Sc3RuAl3Sn2 (space group P-62m), Hf substituting for Sc, 1 in 9; PBEsol; average DOS within approximately ±0.4 eV of the Fermi level 0.342 states/eV per atom